Computed values

HSE06 hybrid DFT predicts that interstitial Fe in diamond-cubic Ge (Fd-3m) (in its lowest form at each charge) has a relaxation volume (charge +1, Fermi level at the valence band top) of 9.5 Å³, a relaxation volume (charge +1, Fermi level at the conduction band bottom) of 17.6 Å³, a slope of the formation energy with tensile biaxial strain in the (001) plane (charge +1, Fermi level at the valence band top) of -56 meV/%, a slope of the formation energy with tensile strain under uniaxial stress along [110] (charge +1, Fermi level at the valence band top, minimum over orientations) of -31 meV/% and a slope of the formation energy with tensile strain under uniaxial stress along [110] (charge +1, Fermi level at the valence band top, maximum over orientations) of -24 meV/%.

HSE06 hybrid DFT predicts that hydrogen in an interstitial position (H_i) in zincblende BN (most stable configuration on the diffusion path) (remark: not checked against measurements) has a relaxation volume (charge -1, Fermi level at the valence band top) of 4.6 Å³ and a relaxation volume (charge -1, Fermi level at the conduction band bottom) of 4.0 Å³.

r2SCAN meta-GGA gives an oxygen-on-nitrogen substitution (O_N) in β-Si3N4 (global-minimum configuration found for each charge state) (remark: not checked against measurements) a relaxation volume (charge +1, Fermi level at the valence band top) of -1.2 Å³, a relaxation volume (charge +1, Fermi level at the conduction band bottom) of 1.2 Å³, a slope of the formation energy with tensile biaxial strain in the (001) plane (charge +1, Fermi level at the valence band top) of 29 meV/% and a slope of the formation energy with tensile strain under uniaxial stress along [100] (charge +1, Fermi level at the valence band top) of 9 meV/%.

DD-r2SCAN gives As on N's site in wurtzite AlN (P63mc) (in its lowest form at each charge) (remark: not checked against measurements) a relaxation volume (charge 0) of 17.6 Å³, a slope of the formation energy with tensile biaxial strain in the (001) plane (charge 0) of -364 meV/% and a slope of the formation energy with tensile strain under uniaxial stress along [100] (charge 0) of -130 meV/%.